DFT results

According to r²SCAN+rVV10, PdAu$_{2}$Te$_{4}$ (Imma, #74) has a ρλ along the worst axis of 38.2 ×10⁻¹⁶ Ω m². According to DFT (r2SCAN), SrCr$_{2}$P$_{2}$ (I4/mmm, #139) has a ρλ along the worst axis of 70.2 ×10⁻¹⁶ Ω m².